Calculations on CsRbAu2Br2F4 in Cm (on the lattice of CsRbAu2Cl2F4) with r²SCAN (remark: without LO-TO splitting) yield a top zone-centre optical mode of 581 1/cm.
Calculations on the molybdenum vanadium nitride MoVN2 in P-6 with GGA-PBEsol (remark: without LO-TO splitting) yield a top zone-centre optical mode of 654 1/cm.
Calculations on Cs6OTe2 in Fm-3m with r²SCAN (remark: without LO-TO splitting) yield a top zone-centre optical mode of 246 1/cm.
Calculations on Ta2NiIrPt2Zn2 in C222 with r²SCAN (remark: without LO-TO splitting) yield a top zone-centre optical mode of 223 1/cm.